First-principles data

crystal & symmetry & case & theory & remark & density of states within about 0.4 eV of the Fermi level [states/eV per atom] \\
\hline
Ga4 In1 Mg1 O8 & No. 216 & - & HSE & - & 0.083 \\
La3 Zn2 & No. 139 & substitutional Y on the La site (13-fold site), 1 out of 15 & r²SCAN & - & 0.985 \\
SrCu2Al3 & Cmcm & neutral Al vacancy (7-fold site), 24-atom cell & r²SCAN+SOC & - & 0.301 \\
Ag1 B2 Ba2 O6 & No. 12 & substitutional Ge on the B site, 1 out of 6 & rMS-RPBEl & doubtful: the average over energy may be far from the value at the Fermi level itself, and can even change the other way & 0.125 \\
Au1 In2 Ni2 & No. 127 & - & GGA-PBEsol & - & 0.508 \\
Ga1 Ti3 & No. 223 & neutral vacancy on the Ti sublattice, calculated in a cell of 32 atoms & GGA-PBEsol & - & 1.268 \\
Ag3 Al4 Cu1 La2 & No. 21 & - & AM05 & - & 0.628 \\
Nb3 Si2 & No. 127 & substitutional Pb on the Nb site (6-fold site), 1 out of 18 & HSE & - & 0.424 \\
Ag1 Au6 Sn1 & No. 187 & neutral Ag antisite on the Au site (site 2 of 2), calculated in a cell of 24 atoms & r²SCAN & doubtful & 0.264 \\
Ga2 La1 Rh3 & No. 191 & - & WC & - & 0.525 \\
Ba3Ti2MoO9 & P-3m1 & neutral O vacancy (next to 2 Ti), 30-atom cell & GGA-PBEsol & - & 0.348 \\
La2Ni2Au & Cmmm & Ba substituting for La, 8.33% Ba & r²SCAN & - & 0.740 \\
Mg6ZnGa & C2/m & neutral B interstitial, 32-atom cell & HSE & - & 0.321 \\
Ti3Pd5 & P4/mmm & Mg substituting for Pd (next to 5 Pd and 5 Ti), 1 in 20 & r²SCAN+D3(BJ) & - & 0.688 \\
Al3 Ni1 Pt1 Ru1 & No. 99 & neutral vacancy on the Pt sublattice, calculated in a cell of 24 atoms & GGA-PBEsol & - & 0.383 \\
Hf1 Zn4 Zr1 & No. 216 & substitutional Al on the Zn site, 1 out of 16 & HSE & - & 0.810 \\